Simulation summary

Within transition-state theory on HSE06-D3(BJ)//r2SCAN+rVV10, the reaction O-AlCl2* + H2O2 → O-AlCl(OOH)* + HCl (co-reactant's ligand exchange; following O-H* + AlCl3 → O-AlCl2* + HCl; the grafted Al is bonded to one O and one OH of the surface) on (101) surface of α-cristobalite SiO$_2$ with 4.9 Q³ silanols per nm² (cell area 1.63 nm²) (remark: r2SCAN+rVV10 missed its lab check on barriers; a higher saddle may lie on the way) is found to have a log10 of the rate of crossing the barrier in s⁻¹ (from the gas at 1 Torr, per free site, 200 °C) of -3.3, a log10 of the rate of crossing the barrier in s⁻¹ (from the gas at 1 Torr, per free site, 300 °C) of -2.5, a log10 of the rate of crossing the barrier in s⁻¹ (from the gas at 1 Torr, per free site, 400 °C) of -1.9, a log10 of the rate constant of crossing the barrier in s⁻¹ (from the adsorbed state, 100 °C) of -4.7, a log10 of the rate constant of crossing the barrier in s⁻¹ (from the adsorbed state, 200 °C) of -1.1 and a log10 of the rate constant of crossing the barrier in s⁻¹ (from the adsorbed state, 300 °C) of 1.3.
Within HSE06, interstitial H near Si$_3$N$_4$-covered polar faces of GaN (2.3 Å inside GaN from interface 1, where its (0001) Ga face meets Si$_3$N$_4$, bonds to 1 N in charge state +1 and to 2 Ga in charge state -1) (remark: one site in one model; a metastable level; this method missed its lab check) is found to have a transition level above valence band of GaN (0/-1) of 1.88 eV, a transition level below conduction band of GaN (0/-1) of 1.33 eV, a transition level above valence band of amorphous Si3N4 (0/-1) of 1.34 eV and a transition level below conduction band of amorphous Si3N4 (0/-1) of 3.10 eV.
Within HSE06 (relaxed in HSE06), H at an interstitial site in a-SnO$_2$ (simulation cell of 156 atoms, sample ID 2) (remark: a learned potential made the glass; the activation energy is too high, to judge by measurements on In-Ga-Zn oxides) is found to have a long-range migration barrier from the deepest site (charge +1) of 1.62 eV.
Within ωB97M-V//ωB97X-D3(BJ), the gas-phase dissociation TeMe(NEt2)⁺ → TeMe⁺ + NEt2 (remark: not checked against measurements; the ion is at best metastable) is found to have a dissociation energy at 0 K of 2.99 eV.